Computed values

According to DFT-LDA, orthorhombic YPb2 [Cmcm, No. 63] has an average DOS within approximately ±0.2 eV of the Fermi level of 0.498 states/eV per atom.

At the DFT-LDA level, orthorhombic Au3Ag [Cmmm, No. 65] shows an average DOS within approximately ±0.2 eV of the Fermi level of 0.291 states/eV per atom and an average vF of 12.20 10⁵ m/s.

According to r2SCAN meta-GGA, monoclinic CoAg4Sn [C2/m, No. 12] has an average DOS within approximately ±0.2 eV of the Fermi level of 0.332 states/eV per atom, a degree of spin polarisation around EF of -14.54 % and a maximum local spin moment of 2.030 μ_B.

According to r²SCAN+SOC, Nb5Mo3 [Cmmm] (on the lattice of V5Mo3) has an average DOS within approximately ±0.2 eV of the Fermi level of 0.577 states/eV per atom.

According to r²SCAN+rVV10, tetragonal Ag2CuGeS4 [I-4, No. 82] has an average DOS within approximately ±0.2 eV of the Fermi level of 0.729 states/eV per atom.

At the DFT (PBEsol) level, rhombohedral LiIrBi2O6 [R3, No. 146] (-3.6% biaxial strain in the (11-20) plane) shows an average DOS within approximately ±0.2 eV of the Fermi level of 0.491 states/eV per atom, a ΔE vs. the undeformed cell of 12.42 meV/atom and a half-trace of the in-plane stress tensor (compression negative) of -4.613 GPa.

According to rev-vdW-DF2, trigonal Ti3S4Se2 [P3m1, No. 156] has an average DOS within approximately ±0.2 eV of the Fermi level of 0.239 states/eV per atom.

According to DFT (PBEsol), Nb2Ta4Mo3 [P-3m1] (on the lattice of Nb2W4Mo3) has an average DOS within approximately ±0.2 eV of the Fermi level of 0.806 states/eV per atom.

According to WC, tetragonal Hf2CO [I4_1/amd, No. 141] has an average DOS within approximately ±0.2 eV of the Fermi level of 0.288 states/eV per atom.

According to rev-vdW-DF2, hexagonal NiGaO3 [P6_3/mmc, No. 194] (+1% biaxial strain in the (11-20) plane, other dimensions held) has an average DOS within approximately ±0.2 eV of the Fermi level of 0.261 states/eV per atom, a degree of spin polarisation around EF of 98.45 % and a maximum local spin moment of 0.754 μ_B.

According to DFT (PBEsol), orthorhombic Sr2Ru4Ge2AsP [Amm2, No. 38] (+1% biaxial strain in the (100) plane) has an average DOS within approximately ±0.2 eV of the Fermi level of 0.448 states/eV per atom, a ΔE vs. the undeformed cell of 2.279 meV/atom and a half-trace of the in-plane stress tensor (compression negative) of 1.952 GPa.

According to revTPSS, tetragonal LaNi3Si [P4mm, No. 99] (on the lattice of LaPd3Si) has an average DOS within approximately ±0.2 eV of the Fermi level of 0.876 states/eV per atom.

At the rMS-RPBEl level, orthorhombic Hf2ZrGa3 [Cmmm, No. 65] shows an average DOS within approximately ±0.2 eV of the Fermi level of 0.650 states/eV per atom.

At the r²SCAN+rVV10 level, tetragonal Au5AgZn [P4/mmm, No. 123] shows an average DOS within approximately ±0.2 eV of the Fermi level of 0.259 states/eV per atom.

At the OFR2 level, cubic LaCuSn [F-43m, No. 216] shows an average DOS within approximately ±0.2 eV of the Fermi level of 0.092 states/eV per atom.

At the HSE06 hybrid DFT level, tetragonal V8Rh [I4/mmm, No. 139] shows an average DOS within approximately ±0.2 eV of the Fermi level of 0.815 states/eV per atom.

According to HSE06 hybrid DFT, tetragonal CaAuZn2Si [I4mm, No. 107] (-3.6% uniaxial strain along [100], other dimensions held) has an average DOS within approximately ±0.2 eV of the Fermi level of 0.279 states/eV per atom, a ΔE vs. the undeformed cell of 10.65 meV/atom and a uniaxial tensile stress (negative in compression) of -4.942 GPa.

According to rev-vdW-DF2, orthorhombic Nb4Mo3Pt [Pmmm, No. 47] has an average DOS within approximately ±0.2 eV of the Fermi level of 0.739 states/eV per atom.

According to DFT-LDA, trigonal TiSnS2Te2 [P3m1, No. 156] (on the lattice of ZrSnS2Te2) has an average DOS within approximately ±0.2 eV of the Fermi level of 0.274 states/eV per atom.

At the optB88-vdW+SOC level, rhombohedral BaLa2Ru [R3m, No. 160] shows an average DOS within approximately ±0.2 eV of the Fermi level of 0.734 states/eV per atom.

At the SCAN level, L12 NbIr3 (+1.5% biaxial strain in the (001) plane) shows an average DOS within approximately ±0.2 eV of the Fermi level of 0.343 states/eV per atom, an average vF of 6.472 10⁵ m/s, a ΔE vs. the undeformed cell of 13.05 meV/atom and a half-trace of the in-plane stress tensor (compression negative) of 9.491 GPa.

At the vdW-DF-cx level, cubic TiV2Ir [F-43m, No. 216] shows an average DOS within approximately ±0.2 eV of the Fermi level of 0.727 states/eV per atom and an average vF of 3.764 10⁵ m/s.

At the r²SCAN+rVV10 level, Sr2YScPt4Zn2 [C222] shows an average DOS within approximately ±0.2 eV of the Fermi level of 0.469 states/eV per atom.

According to mBEEF, ThCr2Si2-type BaRh2As2 [I4/mmm] has an average DOS within approximately ±0.2 eV of the Fermi level of 0.590 states/eV per atom.